{"formula": "Na5HCl2F2", "sg": "C2/m", "xc": "OFR2", "remark": "doubtful: it includes the strain energy of another functional's geometry", "alloy formation enthalpy from the C2/m parent compounds Na5HF4 and Na5HCl4 [meV/atom]": 50.47}
{"formula": "monoclinic Na5HClF3", "sg": "Cm, No. 8", "xc": "vdW-DF2", "remark": "doubtful: it includes the strain energy of another functional's geometry", "alloy formation enthalpy from the C2/m parent compounds Na5HF4 and Na5HCl4 [meV/atom]": 41.42}